Simulation summary

According to PBE, La4 O8 Pb1 Sr1 (#38) has a calculated energy band gap of 3.01 eV.
According to r2SCAN, Sn4Ge3C (P-43m) has an average volume per atom of 25.2 Å³ per atom.